We ran optB88-vdW//rev-vdW-DF2 on WOF$_4$* → WOF$_3$* + F* on Si-terminated tetragonal WSi$_2$(112) with 14.5 F/nm² preadsorbed (1.24 nm² cell) (remark: the same calculation in rev-vdW-DF2 missed its lab check on clean surfaces' barriers; the layer has a lower arrangement that the search missed; the surface itself rearranges; the layer rearranges into a higher form than its reference, and a lower one may exist; may include a further rebuilding of the surface; it binds differently on the clean surface; the clean surface's value is doubtful) and found that its energy of the transition state less that on the clean surface, both relative to the gas is 1.95 eV.
We ran rev-vdW-DF2 on the band of the bend of OH bonded to Si (one mode per cell) at the reacting site after the step Zr-O-H* + Hf(NMe2)4 → Zr-O-Hf(NMe2)3* + HNMe2 (earlier: ZrCl4 binds at O-H and loses Cl as HCl, then H2O replaces the grafted group's Cl with OH, releasing HCl (three times)) on OH-terminated α-cristobalite SiO$_2$(101) with 4.9 single Si-OH groups per nm² (1.6 nm² cell) (remark: such values missed their lab check in r2SCAN+rVV10; the product may have lower forms) and found that its harmonic wavenumber is 1307 cm-1.
When a substitutional Sb impurity at the Al site in rhombohedral LaAlO$_3$ (in its lowest form at each charge) is calculated with HSE (remark: rough, as the host's stress is far from linear; it may have changed its form; not checked against measurements), the transition level above the valence band top at -1% strain under uniaxial stress along [100] (+2/0) is 4.376 eV and the transition level above the valence band top at +1% strain under uniaxial stress along [100] (+2/0) is 4.320 eV.
We ran r2SCAN on HSE06 geometries on a substitutional Ni impurity at the Y site in cubic Y$_2$O$_3$ (charge 0, spin 1/2, on the Y site with 6 O at a mean 2.28 Å, about Ci symmetry, nucleus: Ni with 4 O at 2.00 Å, part of the defect and with the most spin) and found that its net spin on the atom (in its Voronoi cell) is 1.005 electrons.
We ran rev-vdW-DF2 on an ordered monolayer of the carboxylic acid C12H25NO2 (R-COOH → RCOO* + H*, R = 11-aminoundecyl, H* on a surface anion) on clean Cu$_2$O(111) (3.23 molecules per nm², 1 per cell) (remark: this kind of calculation missed its lab check; such changes were mostly too negative; a non-stoichiometric surface may be more stable; protons moved, so the layer isn't quite the equation's product; includes a rearrangement of the surface) and found that its change in work function on coating (the step in the vacuum level, with no band bending) is -2.15 eV.
We ran HSE06 on r2SCAN geometries on As-substituted diamond (Fd-3m, As/(As+C) = 1.56%, As content 2.8×10²¹ cm⁻³) (periodic array of neutral dopants, at the undoped r2SCAN lattice, no spin-orbit coupling) (remark: not checked against measurements) and found that its Fermi level above the conduction band edge (undoped host with as many electrons in jellium) is 0.442 eV.
We ran r²SCAN on an O atom (bonded to 1 In and 2 Ga; 3.04 Å from the defect) at interstitial H (charge +1; as a hydroxyl; nearest metals Ga at 2.5 Å, Ga at 2.6 Å, In at 2.8 Å, Ga at 2.8 Å and In at 2.9 Å) in amorphous In-Ga oxide (In:Ga = 1:5) (remark: not checked against measurements; a learned potential made the glass; without the cell's charged background, about 0.2 eV higher per unit of positive charge; with the core hole its sign may differ) and found that its initial-state O 1s binding-energy shift (relative to its element's mean in the defect-free film) is -0.02 eV and its initial-state O 1s binding-energy shift (relative to the same atom without the defect) is 0.25 eV.
When the ruthenium impurity atom on the (110) facet of W (Im$\bar{3}$m) (unreconstructed, with the step along [1-11], on the vicinal (5 4 -1) surface with terraces 11.6 Å wide, one Ru per 8.2 Å of step, with Ru in place of a top-layer W atom in the terrace's middle) is calculated with GGA-PBEsol, the height above the unrelaxed terrace is -0.18 Å and the shortest Ru-W distance is 2.60 Å.
We ran DD-r2SCAN on Mg on Hf's site next to a vacancy of O in monoclinic HfO2 (P21/c) (on the O site with 3 Hf neighbours at a mean 2.08 Å, net spin 0 μB at charge +2 and 1 μB at charge +1) (remark: one charge is never the lowest (negative U); the carrier changes its orbital on the way; one vibration describes it poorly; the host also self-traps holes; from an extrapolated curve; such barriers missed their lab check, and real ones can be far lower) and found that its Marcus capture barrier (hole capture at charge +1) is 0.32 eV.
When NaCl-type Zn$_{0.67}$Mg$_{0.33}$O with Ti on 4.17% of cation sites, compensated by 4.17% cation-site vacancies (stress-free, one quasi-random Zn28Mg16Ti2O48 cell) is calculated with DFT-LDA (remark: not checked against measurements), the lattice constant a is 4.194 Å.
When Ge diffusion via vacancies in Pd$_2$Si (P$\bar{6}$2m) (on Pd's site, paired with a vacancy of Pd) is calculated with RPBE on r2SCAN geometries (remark: the same calculation in r2SCAN missed its lab check), the activation energy of diffusion at a fixed vacancy concentration is 0.58 eV.
We ran HSE on interstitial Mn in cubic Sc2O3 (Ia-3) (remark: this charge state isn't settled) and found that its distance from the Mn atom to its nearest neighbour, O (charge +4) is 1.90 Å, its distance from the Mn atom to its nearest neighbour, O (charge +3) is 1.93 Å, its distance from the Mn atom to its nearest neighbour, O (charge +2) is 2.12 Å, its distance from the Mn atom to its nearest neighbour, O (charge +1) is 2.16 Å and its distance from the Mn atom to its nearest neighbour, O (charge 0) is 2.20 Å.